a film of F4̄3m AlP(110) on F4̄3m CdTe(110) was studied in r2SCAN+rVV10 with HSE06 band edges, where its Ev(film) - Ev(substrate) equals -0.104 eV and its Ec(film) - Ec(substrate) equals 0.870 eV.
Pm-3m FeCo(110) on F-43m InP(110) was studied in r2SCAN+rVV10, where its minimum interfacial distance equals 2.32 Å and its interfacial dipole equals 0.546 eV.